Relaxed structures from a DFT study of In in place of Al at the 180° domain wall on (21-30) in wurtzite AlN

They can include metastable forms and reference structures, such as a clean host or a free molecule. Learned potentials proposed many of the starting structures, and made any amorphous part.

The defect with the wall at one place (Al161InN162), relaxed in r2SCAN+rVV10:
324
Lattice="14.9181 0 0 0 8.2116 0 -0.0002 2.931 27.5021" pbc="T T T"
N 2.645 0.241 0.375
N 7.617 0.24 0.375
N 12.589 0.241 0.375
Al 4.559 0.252 0.381
Al 9.531 0.252 0.381
Al 14.504 0.253 0.38
N 0.157 1.983 0.712
Al 2.072 1.971 0.716
N 5.13 1.984 0.714
Al 7.045 1.971 0.717
N 10.102 1.984 0.714
Al 12.017 1.971 0.716
N 2.641 5.528 1.395
Al 4.561 5.53 1.404
N 7.613 5.527 1.397
Al 9.533 5.53 1.404
N 12.585 5.527 1.395
Al 14.505 5.53 1.402
N 0.171 7.278 1.708
Al 2.057 7.273 1.7
N 5.144 7.279 1.71
Al 7.03 7.272 1.702
N 10.116 7.279 1.71
Al 12.002 7.272 1.701
N 2.655 2.59 2.386
Al 4.545 2.588 2.382
N 7.627 2.59 2.388
Al 9.517 2.588 2.383
N 12.599 2.59 2.387
Al 14.49 2.588 2.38
N 0.169 4.341 2.721
Al 2.06 4.346 2.718
N 5.142 4.341 2.726
Al 7.033 4.346 2.721
N 10.113 4.341 2.727
Al 12.004 4.346 2.719
N 2.65 7.867 3.397
Al 4.546 7.868 3.404
N 7.623 7.866 3.399
Al 9.519 7.868 3.404
N 12.595 7.866 3.398
Al 14.492 7.868 3.401
N 0.164 1.414 3.734
Al 2.062 1.412 3.738
N 5.137 1.414 3.739
Al 7.034 1.412 3.741
N 10.109 1.414 3.739
Al 12.006 1.412 3.739
N 2.652 4.931 4.413
Al 4.548 4.931 4.418
N 7.623 4.931 4.417
Al 9.519 4.931 4.419
N 12.595 4.931 4.415
Al 14.492 4.931 4.411
N 0.164 6.69 4.747
Al 2.063 6.691 4.749
N 5.137 6.691 4.752
Al 7.036 6.691 4.752
N 10.109 6.691 4.753
Al 12.008 6.691 4.751
N 2.651 1.999 5.429
Al 4.548 1.999 5.431
N 7.623 1.999 5.432
Al 9.52 1.999 5.432
N 12.595 1.999 5.43
Al 14.494 1.998 5.424
N 0.165 3.757 5.754
Al 2.063 3.759 5.764
N 5.138 3.758 5.769
Al 7.035 3.759 5.769
N 10.109 3.758 5.769
Al 12.005 3.758 5.766
N 2.65 7.278 6.443
Al 4.548 7.277 6.446
N 7.623 7.278 6.446
Al 9.521 7.278 6.447
N 12.595 7.277 6.446
Al 14.494 7.277 6.441
N 0.164 0.823 6.775
Al 2.062 0.825 6.782
N 5.137 0.825 6.784
Al 7.034 0.825 6.785
N 10.11 0.825 6.785
Al 12.007 0.825 6.784
Al 14.491 4.345 7.439
N 2.654 4.346 7.454
Al 4.549 4.345 7.46
N 7.624 4.345 7.462
Al 9.52 4.345 7.461
N 12.593 4.345 7.458
N 0.163 6.098 7.789
Al 2.062 6.103 7.795
N 5.138 6.104 7.799
Al 7.035 6.104 7.8
N 10.109 6.104 7.801
Al 12.006 6.103 7.799
N 2.65 1.413 8.475
Al 4.548 1.412 8.476
N 7.624 1.412 8.477
Al 9.52 1.411 8.478
N 12.595 1.412 8.477
Al 14.496 1.41 8.466
N 0.166 3.176 8.778
Al 2.065 3.175 8.807
N 5.139 3.17 8.812
Al 7.033 3.171 8.813
N 10.106 3.173 8.816
Al 12.004 3.172 8.813
N 2.652 6.688 9.488
Al 4.548 6.691 9.492
N 7.624 6.691 9.493
Al 9.52 6.689 9.494
N 12.593 6.686 9.495
Al 14.493 6.679 9.48
N 0.166 8.428 9.803
Al 2.065 8.446 9.826
N 5.139 8.45 9.827
Al 7.033 8.449 9.829
N 10.107 8.448 9.832
Al 12.004 8.447 9.829
N 2.671 3.769 10.494
Al 4.56 3.764 10.504
N 7.611 3.76 10.508
Al 9.504 3.761 10.504
N 12.592 3.756 10.511
Al 14.493 3.765 10.46
Al 2.069 5.519 10.848
N 5.141 5.523 10.847
Al 7.032 5.521 10.847
N 0.163 5.519 10.852
N 10.103 5.518 10.854
Al 12.003 5.517 10.854
N 2.672 9.025 11.518
Al 4.561 9.031 11.524
N 7.611 9.034 11.525
Al 9.504 9.031 11.523
N 12.591 9.041 11.523
Al 14.494 9.022 11.483
N 0.233 2.533 11.681
Al 2.101 2.577 11.831
Al 11.953 2.578 11.843
N 5.132 2.587 11.868
Al 7.033 2.586 11.869
N 10.068 2.58 11.851
N 2.667 6.115 12.536
Al 4.559 6.108 12.543
N 7.611 6.104 12.545
Al 9.505 6.111 12.545
Al 14.497 6.151 12.54
N 12.591 6.107 12.551
N 0.166 7.907 12.879
Al 2.07 7.873 12.88
N 5.142 7.866 12.885
Al 7.029 7.864 12.881
N 10.101 7.87 12.884
Al 12 7.872 12.882
N 2.625 3.168 13.563
Al 4.54 3.171 13.562
N 7.619 3.167 13.564
Al 9.522 3.171 13.563
N 12.386 3.166 13.564
In 14.499 3.168 13.563
N 5.13 4.929 13.906
Al 7.03 4.925 13.9
N 10.068 4.948 13.908
Al 2.098 4.963 13.909
Al 11.952 4.951 13.904
N 0.229 5.119 13.944
N 2.672 8.436 14.58
Al 4.558 8.442 14.585
N 7.615 8.449 14.577
Al 9.501 8.441 14.586
Al 14.494 8.413 14.613
N 12.595 8.452 14.582
N 5.135 1.995 14.918
Al 7.029 1.996 14.922
N 10.072 1.982 14.934
Al 11.951 1.978 14.947
Al 2.098 1.974 14.955
N 0.238 1.873 15.074
N 2.677 5.521 15.616
Al 4.556 5.524 15.614
N 7.618 5.514 15.6
Al 9.499 5.524 15.613
N 12.596 5.51 15.596
Al 14.487 5.542 15.641
Al 2.076 7.266 15.918
N 5.133 7.271 15.918
Al 7.045 7.265 15.908
N 10.091 7.267 15.915
Al 12.011 7.262 15.909
N 0.154 7.264 15.955
N 2.673 2.607 16.612
Al 4.579 2.613 16.602
N 7.599 2.595 16.602
Al 9.51 2.611 16.601
N 12.587 2.589 16.599
Al 14.507 2.593 16.647
N 0.161 4.333 16.941
Al 2.082 4.331 16.935
N 5.138 4.346 16.942
Al 7.044 4.332 16.936
N 10.095 4.34 16.935
Al 12.011 4.323 16.928
Al 0.264 7.885 17.715
N 2.179 7.874 17.697
Al 5.234 7.874 17.697
N 7.149 7.86 17.69
Al 10.194 7.876 17.695
N 12.109 7.859 17.689
Al 2.76 9.601 18.04
N 4.674 9.607 18.035
Al 7.708 9.593 18.036
N 9.625 9.608 18.032
Al 12.678 9.588 18.042
N 14.588 9.601 18.073
Al 0.26 4.941 18.723
N 2.178 4.942 18.714
Al 5.231 4.942 18.721
N 7.152 4.938 18.714
Al 10.199 4.94 18.718
N 12.12 4.935 18.706
Al 2.762 6.688 19.02
N 4.648 6.691 19.028
Al 7.733 6.683 19.019
N 9.618 6.689 19.026
Al 12.704 6.681 19.016
N 14.591 6.688 19.033
Al 0.273 10.212 19.72
N 2.165 10.216 19.709
Al 5.248 10.212 19.705
N 7.137 10.213 19.709
Al 10.211 10.211 19.702
N 12.1 10.213 19.71
Al 2.759 3.761 20.038
N 4.65 3.754 20.044
Al 7.73 3.758 20.038
N 9.62 3.754 20.043
Al 12.7 3.757 20.035
N 14.593 3.755 20.047
Al 0.27 7.28 20.726
N 2.167 7.28 20.718
Al 5.244 7.281 20.722
N 7.14 7.278 20.716
Al 10.215 7.279 20.72
N 12.112 7.277 20.714
Al 2.756 9.037 21.061
N 4.654 9.038 21.06
Al 7.728 9.035 21.06
N 9.624 9.036 21.059
Al 12.699 9.035 21.06
N 14.597 9.036 21.069
Al 0.269 4.344 21.739
N 2.166 4.344 21.734
Al 5.243 4.343 21.737
N 7.139 4.343 21.734
Al 10.215 4.342 21.736
N 12.111 4.343 21.732
Al 2.754 6.104 22.069
N 4.653 6.102 22.07
Al 7.727 6.103 22.069
N 9.625 6.102 22.069
Al 12.699 6.102 22.068
N 14.597 6.102 22.073
Al 0.268 9.622 22.758
N 2.167 9.624 22.753
Al 5.24 9.623 22.753
N 7.139 9.623 22.752
Al 10.212 9.622 22.752
N 12.11 9.623 22.752
Al 2.756 3.172 23.084
N 4.652 3.171 23.087
Al 7.728 3.171 23.084
N 9.625 3.171 23.086
Al 12.701 3.171 23.083
N 14.597 3.171 23.089
Al 0.269 6.689 23.764
N 2.166 6.688 23.763
Al 5.242 6.689 23.762
N 7.139 6.687 23.762
Al 10.214 6.689 23.761
N 12.111 6.687 23.762
Al 2.757 8.445 24.1
N 4.653 8.446 24.104
Al 7.729 8.444 24.099
N 9.625 8.446 24.104
Al 12.701 8.444 24.099
N 14.598 8.446 24.107
Al 0.27 3.756 24.784
N 2.162 3.761 24.777
Al 5.243 3.756 24.783
N 7.134 3.76 24.776
Al 10.215 3.755 24.782
N 12.107 3.76 24.776
Al 2.759 5.514 25.119
N 4.649 5.512 25.114
Al 7.731 5.513 25.119
N 9.621 5.512 25.114
Al 12.703 5.513 25.119
N 14.593 5.511 25.115
Al 0.273 9.041 25.803
N 2.16 9.035 25.793
Al 5.246 9.04 25.802
N 7.132 9.034 25.793
Al 10.218 9.04 25.801
N 12.104 9.034 25.793
Al 2.743 10.784 26.098
N 4.663 10.786 26.106
Al 7.715 10.783 26.098
N 9.635 10.786 26.106
Al 12.687 10.783 26.098
N 14.607 10.786 26.106
Al 0.258 6.131 26.785
N 2.173 6.118 26.788
Al 5.231 6.131 26.785
N 7.146 6.118 26.788
Al 10.203 6.131 26.785
N 12.117 6.118 26.787
Al 2.745 7.849 27.122
Al 7.717 7.849 27.122
Al 12.689 7.849 27.121
N 4.659 7.861 27.127
N 9.631 7.861 27.128
N 14.603 7.86 27.127
